Calculated properties

Q: What does PBE give for the (001) surface of Ca3NAs (Pnma) (10.0 Å film)?
A: The ionization energy is 1.26 eV.